Computed values

We ran r2SCAN+rVV10 on the (112) surface of Ba2PdHO2 (space group Immm) and found that its electron work function is 3.03 eV.
We ran r2SCAN on the (112) surface of Y3Pd5 (space group Cmcm) and found that its electron work function is 3.32 eV.
When the (001) surface of Zr2SiAsSe2 (space group P2_1/m) is calculated with r2SCAN, the electron work function is 4.71 eV.
When the (310) surface of Sr2Cu2Al (space group Immm) is calculated with r2SCAN, the electron work function is 3.02 eV.
When the (10-11) surface of CaPd2B (space group P6222) is calculated with r2SCAN, the electron work function is 2.89 eV.
When the (221) surface of TiW3 (space group Fm-3m) is calculated with r2SCAN, the electron work function is 4.18 eV.
When the (011) surface of MoNiPd (space group Pmmn) (no spin) is calculated with r2SCAN, the electron work function is 4.81 eV.
When the (001) surface of RaIrGa4 (space group Pmma) is calculated with r2SCAN, the electron work function is 2.05 eV.
We ran r2SCAN on the (10-13) surface of BaAuGe (space group P6_3/mmc) and found that its electron work function is 2.88 eV.
When the (10-10) surface of ErMgNi (space group P-62m) (no spin) is calculated with r2SCAN, the electron work function is 3.18 eV.
When the (100) surface of PaCoSn (space group F-43m) (ISPIN = 1) is calculated with r2SCAN, the electron work function is 3.65 eV.
When the (211) surface of Ac3AlN (space group Pm-3m) is calculated with r2SCAN, the electron work function is 2.63 eV.
We ran r2SCAN on the (0001) surface of HfPbB (space group P-3m1) and found that its electron work function is 4.63 eV.
When the (2-1-11) surface of WAlGe (space group P3_212) is calculated with r2SCAN, the electron work function is 4.49 eV.
We ran r2SCAN on the (20-21) surface of BaRu2Al9 (space group P6/mmm) and found that its electron work function is 3.85 eV.
When the (001) surface of Ba2GaSnTaON2 (space group P4/nmm) is calculated with r2SCAN, the electron work function is 1.44 eV.
When the (211) surface of Y3Pd2 (space group P4/mbm) is calculated with r2SCAN, the electron work function is 3.22 eV.
We ran r2SCAN+rVV10 on the (001) surface of NaLa3Ga4 (space group Pmmn) and found that its electron work function is 2.88 eV.
When the (100) surface of CrTi2VN4 (space group I-4m2) is calculated with r2SCAN, the electron work function is 3.23 eV.
We ran r2SCAN on the (211) surface of LiFe2Ir4Ga (space group I4_1/amd) and found that its electron work function is 4.37 eV.
We ran r2SCAN on the (111) surface of CoAl3 (space group C2/m) (ISPIN = 1) and found that its electron work function is 4.21 eV.
When the (112) surface of Li2Pt2Ga3Si (space group P-4m2) is calculated with r2SCAN, the electron work function is 3.88 eV.
We ran PBEsol on the (0001) surface of Zr4Ti3Ge2C6 (space group P63/mmc) and found that its electron work function is 5.01 eV.
When the (110) surface of HfGe53 (space group F-43m) is calculated with r2SCAN, the electron work function is 4.88 eV.